Calculated properties

| compound | space group | functional | result |
|---|---|---|---|
| Th3Pt4 | I-43d | r2SCAN meta-GGA | volume per atom 24 Å^3/atom |
| YIrP | I4₁md | phonons alone in PBEsol, at 300 K | electron λ_mfp(300 K) 2.9 nm |
| K2BrCl | R-3m | r²SCAN+rVV10 | volume per atom 33 Å^3/atom |
| MoOsB₄ | P6̄m2 | time-dependent r²SCAN | main peak position of the TDDFT energy-loss function 26.3 eV |